Computed values

[transition-state theory on r2SCAN+rVV10] amorphous SiOCN containing 11 atomic percent hydrogen (modeled as Si40O40N18C10H14), reaction Si-N + H2S → Si-SH + H-N of one molecule with one Si-N bond, at one Si–N bond taken as typical, 1.74 Å long and at 107° and 139° to the leaving atom's other bonds, attacked Si coordinated to 3 O and 1 N, leaving N to 1 H and 2 Si (remark: not checked against measurements; the glass is a bond-switching model; the attacked bond doesn't fully break; no tunnelling or back reaction): log10 of the prefactor in s⁻¹ (including the zero-point term, 900 °C) = 11.5
[transition-state theory on r2SCAN+rVV10] hydrogenated amorphous silicon carbide (a-SiC:H, 42 at.% H, Si40C44H60 cell), reaction Si-H + H2S → Si-SH + H2 of one molecule with one Si-H bond, for one typical 1.48 Å Si–H bond, with the attacked Si bonded to 1 H, 1 C and 2 Si, and the leaving H to 1 Si (remark: not checked against measurements; the glass is a bond-switching model; no tunnelling or back reaction): log10 of the prefactor in s⁻¹ (including the zero-point term, 900 °C) = 13.3
[transition-state theory on r2SCAN+rVV10] amorphous phase of TiSi2O6, reaction Si-O + NH3 → Si-NH2 + H-O of one molecule with one Si-O bond, one representative site, d(Si–O) = 1.63 Å, ∠Si–O–Si = 126°, attacked Si bound to 4 O, leaving O to 2 Si (remark: not checked against measurements; a learned potential made the glass; other bonds change too; includes the molecule's move from another atom, where it may react more easily; no tunnelling or back reaction): log10 of the prefactor in s⁻¹ (including the zero-point term, 25 °C) = 14.4, log10 of the prefactor in s⁻¹ (including the zero-point term, 400 °C) = 13.3, log10 of the prefactor in s⁻¹ (including the zero-point term, 900 °C) = 12.9
[transition-state theory on r2SCAN+rVV10] amorphous silicon oxycarbide with 9% C and no H (modelled as Si42C10O64), reaction Si-O + H2S → Si-SH + H-O of one molecule with one Si-O bond, at one 1.68 Å bond picked for a low transition state, with the attacked Si bonded to 3 O and 1 C, and the leaving O to 2 Si at an angle of 125° to the bond (remark: not checked against measurements; the glass is a bond-switching model; no tunnelling or back reaction): log10 of the prefactor in s⁻¹ (including the zero-point term, 900 °C) = 11.3